DFT results

Task: estimate the r2SCAN result for TiZnBi (space group #139).
Answer: electronic density of states near the Fermi level (within about 0.2 eV) 0.567 states/eV per atom

Q: What does r²SCAN+SOC give for a bismuth dopant on a tellurium site in In₄TeS₃ (space group #6) (substitution level 1/4) (remark: doubtful: it includes the strain energy of another functional's geometry)?
A: The substitutional energy is 1.68 eV.

Q: What does HISS+SOC give for a (010)-oriented surface of CdZn₄S₃Te₂ (space group #44) (8.1-Å-thick slab)?
A: The theoretical E_g (direct) is 2.117 eV.

Task: estimate the r2SCAN result for a (101̄0)-oriented surface of AlSiO₃ (space group #162) (16.4-Å-thick slab).
Answer: EA 1.70 eV

Q: What does r2SCAN give for a (112̄0)-oriented surface of Sc₂CS (space group #194) (3.4-Å-thick slab)?
A: The average nearest-neighbor distance is 2.198 Å, the slab thickness between the outermost nuclei is 2.286 Å and the min. internuclear distance is 2.072 Å.

Q: What does optPBE-vdW give for a neutral W interstitial in V2WMoS8 (space group P-6m2) (36-atom cell)?
A: The electronic density of states near the Fermi level (within about 0.4 eV) is 0.329 states/eV per atom, the spin polarisation in the vicinity of the Fermi level is -10.30 %, the net spin magnetic moment per cell is 2.251 μB and the maximum local spin moment is 0.703 μB.

Q: What does vdW-DF give for CaCr₂HfO₆ (space group #146)?
A: The maximum local spin moment is 2.556 μB.

Q: What does r2SCAN give for Nb4Ru5Zn (space group P4/mmm)?
A: The mean atomic volume is 15.3 Å³ per atom.

Task: estimate the PET-OMat-S (machine-learned potential) result for the (001) surface of Y2CuTe (space group Cmcm) (8.7 Å film).
Answer: E_surf 0.89 J/m²

Task: estimate the r²SCAN+rVV10 result for Sr₂NiPt₅Ga₈ (space group #74) (far configuration).
Answer: electronic density of states near the Fermi level (within about 0.4 eV) 0.403 states/eV per atom and binding energy E_b of the defect pair (negative for attraction) -0.036 eV

Q: What does HSE06 give for a (100)-oriented surface of PbFCl-type NdSF (5.8-Å-thick slab)?
A: The theoretical bandgap is 2.52 eV.
When bulk NdSF (tetragonal, PbFCl type, P4/nmm) is measured, the optical gap is 2.6 eV (diffuse reflectance).

Q: What does PBEsol give for Sc₄Pt₃Ge (space group #25)?
A: The mean atomic volume is 18.3 Å³ per atom.

Task: estimate the HSE06 result for a (112̄0)-oriented surface of Y₂PTe (space group #166) (8.1-Å-thick slab).
Answer: E_vac − E_F 3.16 eV

Task: estimate the rVV10 result for SrGe₂P₂ (space group #166).
Answer: G_H 34.39 GPa, aggregate Young's modulus Y (VRH) 82.60 GPa, elastic stiffness constant C11 108.9 GPa, elastic stiffness constant C12 27.07 GPa, elastic stiffness constant C13 24.38 GPa and elastic stiffness constant C33 60.97 GPa

Q: What does HISS give for a (110)-oriented surface of Nb₅In (space group #123) (9.6-Å-thick slab)?
A: The electronic density of states near the Fermi level (within about 0.2 eV) is 0.817 states/eV per atom.

Task: estimate the r²SCAN+SOC result for a neutral bismuth antisite on the tin site in Sc₄SnBiN₂ (space group #187) (pure-element reservoirs, 32-atom supercell) (remark: doubtful: it includes the strain energy of another functional's geometry).
Answer: E_form 0.51 eV